Formula & Symmetry & Case & Method & Result \\
\hline
CuAu-ordered AlGaAs2 & P-4m2 & - & PBE & volume 23.8 Å³/atom \\
xenotime YPO4 & - & (110)-oriented surface, 4.9 Å thick layer & PBEsol & surface energy 0.93 J/m2 \\